{"compound": "VAgK2S4", "space_group": "Fddd, orthorhombic", "system": "based on the r²SCAN-rVV10 crystal structure", "method": "CAM-B3LYP", "computed E_gap [eV]": 5.07}
{"compound": "ScSI", "space_group": "Pmmn, orthorhombic", "method": "r²SCAN, corrected for spin-orbit coupling", "computed E_gap [eV]": 1.96}